DFT results

crystal, method, nearest surface N distance from adsorbate Hf [Å], shortest Hf(adsorbate)–Hf(surface) bond length [Å], nearest surface Hf distance from adsorbate Br [Å], nearest surface Hf distance from adsorbate N [Å], longest Hf–Br bond in the adsorbed species [Å], internal Br-H bond length of the adsorbate [Å]
Hf(HBr)(NH₂)Br₃ on the Hf/N-terminated (100) surface of HfN, rev-vdW-DF2, 2.15, 3.17, 2.76, 2.26, 3.06, 1.44